Calculated properties

Task: estimate the ωB97M-V//ωB97X-D3(BJ) result for the gas-phase dissociative ionization e⁻ + S(OH)(OEt) → S(OEt)⁺ + OH + 2 e⁻ (remark: not checked against measurements).
Answer: thermochemical threshold energy at 0 K 11.81 eV